Calculations on one NH3 molecule in non-crystalline As2Se3 (at one cell's bottleneck, centred 2.27 Å from the nearest atom of the undisturbed glass, closest contact H to Se 2.64 Å) with transition-state theory on r2SCAN+rVV10 (remark: not checked against measurements; a learned potential made the glass; may hold only below about 10^4 Pa; a lower path may be missing; uncertain by an order of magnitude or more; a real film may be far more permeable) yield a log10 permeability coefficient (mol m⁻¹ s⁻¹ Pa⁻¹) for that cell at 25 °C, dilute gas of -22.4.

With transition-state theory on r2SCAN+rVV10, we obtain for one Cl2 molecule in amorphous SiO2 with one OH group per six Si atoms (Si36O75H6 model) (at one cell's bottleneck, centred 2.2 Å from the nearest atom of the undisturbed glass, closest contact Cl to H 2.75 Å) (remark: not checked against measurements; the glass is a bond-switching model; may hold only below about 10^3 Pa; uncertain by an order of magnitude or more; a real film may be far more permeable) a log10 permeability coefficient (mol m⁻¹ s⁻¹ Pa⁻¹) for that cell at 25 °C, dilute gas of -27.9.

Calculations on one CH4 molecule in non-crystalline GeSe2 with transition-state theory on PBE0-D3(BJ) on r2SCAN+rVV10 geometries (remark: not checked against measurements; a learned potential made the glass; uncertain by an order of magnitude or more; a real film may be far more permeable; in some cells the gas only turns or shifts at the saddle, or the barrier is only a lower bound for its path, or a lower path may be missing) yield a log10 permeability in mol/(m s Pa) at 25 °C (dilute-gas limit, median of 5 cells) of -28.4, a log10 permeability in mol/(m s Pa) at 200 °C (dilute-gas limit, median of 5 cells) of -23.3 and a log10 permeability in mol/(m s Pa) at 400 °C (dilute-gas limit, median of 5 cells) of -20.6.

With transition-state theory on r2SCAN+rVV10, we obtain for one triplet O2 molecule in amorphous Sc2O3 (remark: not checked against measurements; a learned potential made the glass; the search can miss sites where the gas takes an electron or reacts; for the intact gas, which may also react with the glass; may be too low, as a cell with no path isn't counted; uncertain by an order of magnitude or more; a real film may be far more permeable; in some cells what the saddle joins is unconfirmed, or the gas is partly an ion, which semilocal DFT favours, or some of the gas's spin passes to the glass, or a lower path may be missing, or the top is approximate, as no saddle converged, or one of the path's saddles is unconfirmed, so the barrier may be too low) a log10 permeability in mol/(m s Pa) at 25 °C (dilute-gas limit, median of 4 cells) of -81.1, a log10 permeability in mol/(m s Pa) at 200 °C (dilute-gas limit, median of 4 cells) of -57.1 and a log10 permeability in mol/(m s Pa) at 400 °C (dilute-gas limit, median of 4 cells) of -44.8.

Calculations on one Ne atom in non-crystalline HfAl2O5 (at one cell's bottleneck, in a ring of 2 Al, 2 Hf and 4 O atoms, centred 1.65 Å from the nearest atom of the undisturbed glass, closest contact Ne to Al 2.15 Å) with transition-state theory on r2SCAN+rVV10 (remark: not checked against measurements; a learned potential made the glass; uncertain by an order of magnitude or more; a real film may be far more permeable) yield a log10 permeability coefficient (mol m⁻¹ s⁻¹ Pa⁻¹) for that cell at 25 °C, dilute gas of -65.0, a log10 permeability coefficient (mol m⁻¹ s⁻¹ Pa⁻¹) for that cell at 200 °C, dilute gas of -46.2 and a log10 permeability coefficient (mol m⁻¹ s⁻¹ Pa⁻¹) for that cell at 400 °C, dilute gas of -36.7.

With transition-state theory on r2SCAN+rVV10, we obtain for one NO molecule in BPSG oxide with atomic ratios B/Si = 3/14 and P/Si = 2/14 (simulation cell Si28B6P4O75) (at one cell's bottleneck, in a ring of 7 Si, 1 B, 1 P and 9 O atoms, centred 2.21 Å from the nearest atom of the undisturbed glass, closest contact N to B 2.52 Å) (remark: not checked against measurements; the glass is a bond-switching model; the search can miss sites where the gas takes an electron or reacts; uncertain by an order of magnitude or more; a real film may be far more permeable) a log10 permeability coefficient (mol m⁻¹ s⁻¹ Pa⁻¹) for that cell at 25 °C, dilute gas of -22.7, a log10 permeability coefficient (mol m⁻¹ s⁻¹ Pa⁻¹) for that cell at 200 °C, dilute gas of -20.0, a log10 permeability coefficient (mol m⁻¹ s⁻¹ Pa⁻¹) for that cell at 400 °C, dilute gas of -18.5 and a log10 permeability coefficient (mol m⁻¹ s⁻¹ Pa⁻¹) for that cell at 900 °C, dilute gas of -16.9.

With transition-state theory on r2SCAN+rVV10, we obtain for one Ar atom in non-crystalline GeO2 (at one cell's bottleneck, in a ring of 8 Ge and 8 O atoms, centred 2.09 Å from the nearest atom of the undisturbed glass, closest contact Ar to O 2.60 Å) (remark: not checked against measurements; a learned potential made the glass; uncertain by an order of magnitude or more; a real film may be far more permeable) a log10 permeability coefficient (mol m⁻¹ s⁻¹ Pa⁻¹) for that cell at 25 °C, dilute gas of -30.3, a log10 permeability coefficient (mol m⁻¹ s⁻¹ Pa⁻¹) for that cell at 200 °C, dilute gas of -24.3 and a log10 permeability coefficient (mol m⁻¹ s⁻¹ Pa⁻¹) for that cell at 400 °C, dilute gas of -21.3.

Calculations on one Ar atom in non-crystalline Na2Si2O5 with transition-state theory on r2SCAN on r2SCAN+rVV10 geometries (remark: not checked against measurements; a learned potential made the glass; uncertain by an order of magnitude or more; a real film may be far more permeable) yield a log10 permeability in mol/(m s Pa) at 25 °C (dilute-gas limit, median of 5 cells) of -46.2, a log10 permeability in mol/(m s Pa) at 200 °C (dilute-gas limit, median of 5 cells) of -34.2 and a log10 permeability in mol/(m s Pa) at 400 °C (dilute-gas limit, median of 5 cells) of -28.2.

Calculations on one Ar atom in non-crystalline La2Si2O7 (at one cell's bottleneck, in a ring of 3 La, 2 Si and 5 O atoms, centred 1.73 Å from the nearest atom of the undisturbed glass, closest contact Ar to La 2.68 Å) with transition-state theory on r2SCAN+rVV10 (remark: not checked against measurements; a learned potential made the glass; bonds of the glass change; one of the path's saddles is unconfirmed, so the barrier may be too low; uncertain by an order of magnitude or more; a real film may be far more permeable) yield a log10 permeability coefficient (mol m⁻¹ s⁻¹ Pa⁻¹) for that cell at 25 °C, dilute gas of -58.8, a log10 permeability coefficient (mol m⁻¹ s⁻¹ Pa⁻¹) for that cell at 200 °C, dilute gas of -42.3, a log10 permeability coefficient (mol m⁻¹ s⁻¹ Pa⁻¹) for that cell at 400 °C, dilute gas of -34.0 and a log10 permeability coefficient (mol m⁻¹ s⁻¹ Pa⁻¹) for that cell at 900 °C, dilute gas of -25.5.

With transition-state theory on r2SCAN+rVV10, we obtain for one N2 molecule in non-crystalline Y2Si2O7 (remark: not checked against measurements; a learned potential made the glass; uncertain by an order of magnitude or more; a real film may be far more permeable; in some cells a lower path may be missing) a log10 permeability in mol/(m s Pa) at 25 °C (dilute-gas limit, median of 5 cells) of -71.1, a log10 permeability in mol/(m s Pa) at 200 °C (dilute-gas limit, median of 5 cells) of -50.6, a log10 permeability in mol/(m s Pa) at 400 °C (dilute-gas limit, median of 5 cells) of -40.2 and a log10 permeability in mol/(m s Pa) at 900 °C (dilute-gas limit, median of 5 cells) of -29.6.

With transition-state theory on r2SCAN+rVV10, we obtain for one HCl molecule in fluorosilicate glass (SiOF) with 7% F (modelled as Si36F8O68) (at one cell's bottleneck, in a ring of 10 Si and 10 O atoms, centred 1.74 Å from the nearest atom of the undisturbed glass, closest contact H to O 1.82 Å) (remark: not checked against measurements; the glass is a bond-switching model; uncertain by an order of magnitude or more; a real film may be far more permeable) a log10 permeability coefficient (mol m⁻¹ s⁻¹ Pa⁻¹) for that cell at 200 °C, dilute gas of -26.7, a log10 permeability coefficient (mol m⁻¹ s⁻¹ Pa⁻¹) for that cell at 400 °C, dilute gas of -23.3 and a log10 permeability coefficient (mol m⁻¹ s⁻¹ Pa⁻¹) for that cell at 900 °C, dilute gas of -19.7.

With transition-state theory on rev-vdW-DF2 on r2SCAN+rVV10 geometries, we obtain for one Kr atom in amorphous SnO2 (remark: not checked against measurements; a learned potential made the glass; uncertain by an order of magnitude or more; a real film may be far more permeable; in some cells a lower path may be missing, or what the saddle joins is unconfirmed, or one of the path's saddles is unconfirmed, so the barrier may be too low, or the top is approximate, as no saddle converged) a log10 permeability in mol/(m s Pa) at 25 °C (dilute-gas limit, median of 5 cells) of -116.9, a log10 permeability in mol/(m s Pa) at 200 °C (dilute-gas limit, median of 5 cells) of -79.1 and a log10 permeability in mol/(m s Pa) at 400 °C (dilute-gas limit, median of 5 cells) of -59.9.

With transition-state theory on r2SCAN+rVV10, we obtain for one HF molecule in borosilicate glass with four B to 15 Si (modelled as Si30B8O72) (at one cell's bottleneck, in a ring of 8 Si and 8 O atoms, centred 1.85 Å from the nearest atom of the undisturbed glass, closest contact H to O 1.63 Å) (remark: not checked against measurements; the glass is a bond-switching model; may hold only below about 10^3 Pa; uncertain by an order of magnitude or more; a real film may be far more permeable) a log10 permeability coefficient (mol m⁻¹ s⁻¹ Pa⁻¹) for that cell at 25 °C, dilute gas of -15.1.

Calculations on one Kr atom in amorphous hydrogenated silicon with 10 at.% hydrogen content (simulated as H12Si108) (at one cell's bottleneck, in a ring of 8 Si atoms, centred 1.65 Å from the nearest atom of the undisturbed glass, closest contact Kr to H 2.54 Å) with transition-state theory on r2SCAN+rVV10 (remark: not checked against measurements; a learned potential made the glass; bonds of the glass change; a lower path may be missing; uncertain by an order of magnitude or more; a real film may be far more permeable) yield a log10 permeability coefficient (mol m⁻¹ s⁻¹ Pa⁻¹) for that cell at 25 °C, dilute gas of -115.2, a log10 permeability coefficient (mol m⁻¹ s⁻¹ Pa⁻¹) for that cell at 200 °C, dilute gas of -77.9 and a log10 permeability coefficient (mol m⁻¹ s⁻¹ Pa⁻¹) for that cell at 400 °C, dilute gas of -59.0.

Calculations on one H2 molecule in non-crystalline In2O3 with transition-state theory on r2SCAN on r2SCAN+rVV10 geometries (remark: not checked against measurements; a learned potential made the glass; for the intact gas, which may also react with the glass; uncertain by an order of magnitude or more; a real film may be far more permeable; in some cells a lower path may be missing, or the barrier is only a lower bound for its path) yield a log10 permeability in mol/(m s Pa) at 25 °C (dilute-gas limit, median of 5 cells) of -51.8, a log10 permeability in mol/(m s Pa) at 200 °C (dilute-gas limit, median of 5 cells) of -37.7 and a log10 permeability in mol/(m s Pa) at 400 °C (dilute-gas limit, median of 5 cells) of -30.6.

Calculations on one triplet O2 molecule in non-crystalline TiO2 (at one cell's bottleneck, in a ring of 6 Ti and 6 O atoms, centred 1.53 Å from the nearest atom of the undisturbed glass, closest contact O to O 2.27 Å) with transition-state theory on r2SCAN+rVV10 (remark: not checked against measurements; a learned potential made the glass; bonds of the glass change; the search can miss sites where the gas takes an electron or reacts; a lower path may be missing; uncertain by an order of magnitude or more; a real film may be far more permeable) yield a log10 permeability coefficient (mol m⁻¹ s⁻¹ Pa⁻¹) for that cell at 25 °C, dilute gas of -68.3, a log10 permeability coefficient (mol m⁻¹ s⁻¹ Pa⁻¹) for that cell at 200 °C, dilute gas of -48.8 and a log10 permeability coefficient (mol m⁻¹ s⁻¹ Pa⁻¹) for that cell at 400 °C, dilute gas of -38.9.